Within r2SCAN, the zirconium niobium carbide ZrNb2C2 in Immm, #71 is found to have a rms displacement along one axis at 298 K (Zr) of 0.061 Å, a rms displacement along one axis at 298 K (Nb) of 0.050 Å and a rms displacement along one axis at 298 K (C) of 0.061 Å.
the nickel gold fluoride NiAuF in Pmn21, #31 was studied in r2SCAN, where its rms displacement along one axis at 298 K (Ni) equals 0.093 Å, its rms displacement along one axis at 298 K (Au) equals 0.093 Å and its rms displacement along one axis at 298 K (F) equals 0.110 Å.
LiCaVO4 in Cmcm was studied in r2SCAN, where its rms displacement along one axis at 298 K (Li) equals 0.131 Å, its rms displacement along one axis at 298 K (Ca) equals 0.088 Å, its rms displacement along one axis at 298 K (V) equals 0.077 Å and its rms displacement along one axis at 298 K (O) equals 0.100 Å.
the aluminum tin sulfide Al4SnS7 in Pmn21, #31 was studied in r2SCAN, where its rms displacement along one axis at 298 K (Al) equals 0.106 Å, its rms displacement along one axis at 298 K (Sn) equals 0.137 Å and its rms displacement along one axis at 298 K (S) equals 0.116 Å.